CoI2O6 (space group P2_1), (100) slab, film thickness 10.8 Å by r2SCAN+rVV10 → largest spin moment on one atom 2.649 μB
Mg12PSe11 (space group R3m) by DFT (r2SCAN) → largest spin moment on one atom 0.461 μB
wolframite-type NiMoO4 (space group P2/c), Cr substituting for Ni, 1 in 4 by DFT (r2SCAN) (remark: not the ground state; doubtful) → largest spin moment on one atom 2.486 μB
Eu2H3Br (space group P-3m1), (11-20) surface, 7.9 Å film by DFT (r2SCAN) → largest spin moment on one atom 6.592 μB
beta-Sr2SiO4 (space group P21/c), Re substituting for Sr (17-fold site), 1 in 16 by DFT-PBEsol (remark: doubtful: two programs disagree under PBEsol) → largest spin moment on one atom 1.680 μB
TlGeVCl6 (space group P312) by DFT (LDA) → largest spin moment on one atom 2.184 μB
CrCoTe2Br2 (space group P-1) by LDA+U → largest spin moment on one atom 3.413 μB
Mo3VS6Se2 (space group P-6m2) by TASK → largest spin moment on one atom 1.215 μB
ZnMoF6 (space group R-3), (11-20) slab, film thickness 5.2 Å by hybrid DFT (HSE06) → largest spin moment on one atom 1.182 μB
MgVO3 (space group Cmcm), (110) slab, film thickness 4.7 Å by DFT (LDA) → largest spin moment on one atom 0.782 μB
BaReF6 (space group R-3m), (11-20) slab, film thickness 3.7 Å by r2SCAN+rVV10 → largest spin moment on one atom 1.764 μB
CoPd3Ni4 (space group C2/m) by HSE03 → largest spin moment on one atom 2.332 μB
Nd2Cu2Cd (space group Cmmm), (110) slab, film thickness 4.0 Å by PBEsol+SOC → largest spin moment on one atom 3.293 μB
TiVO4 (space group I4_1md) by hybrid DFT (HSE06) → largest spin moment on one atom 0.848 μB
Li2CrCl4 (space group C2/c) by PBEsol+U (remark: not the ground state) → largest spin moment on one atom 3.748 μB
Mn2GeBr6 (space group C2/m) by rVV10 (remark: doubtful: it relaxed to a cell whose proportions differ from the given one's by over 8%) → largest spin moment on one atom 4.516 μB
kutnohorite CaMnC2O6 by PBEsol+SOC → largest spin moment on one atom 4.490 μB, largest orbital moment on one atom, in size 0.000 μB
PaCl4 (space group I41/amd), (110) surface, 11.7 Å film by HISS → largest spin moment on one atom 0.916 μB
double perovskite La2FeCoO6 (space group R-3), tin at the cobalt position, 1-in-4 replacement by r2SCAN+rVV10 → largest spin moment on one atom 3.868 μB
ZrTaCr2O8 (space group Cmmm) by hybrid DFT (HSE06) → largest spin moment on one atom 2.593 μB
Ti5TaCo6, (010) film, about 12 Å thick ({110} on the underlying cubic axes), with Ni for the outermost Co by BLYP (remark: doubtful) → largest spin moment on one atom 0.068 μB
KNdS2 (space group R-3m) by hybrid DFT (HSE06) → largest spin moment on one atom 2.977 μB
CuMnBiSe3 (space group P2_1/m), (010) slab, film thickness 5.9 Å by r2SCAN+rVV10 (remark: not the ground state) → largest spin moment on one atom 4.035 μB
IrGa2O6, (010) film, around 10 Å in thickness, indices relative to the ordered structure's axes, outermost O exchanged for S by hybrid DFT (HSE06) → largest spin moment on one atom 0.554 μB